Calculated properties

Within DFT (LDA), the (001) face of CaCuP2 (#63) (12.8 Å film) (remark: doubtful: it includes the strain energy of another functional's geometry) is found to have a surface energy of 0.7 J/m2.

A neutral Ga antisite on the As site (Ga_As) (site 3 of 4) in ordered Ga2.5Al0.5NAs2 (#156) (48-atom cell, from the pure elements) was studied in r²SCAN-L (remark: doubtful: it includes the strain energy of another functional's geometry), where its formation energy equals 1.3 eV.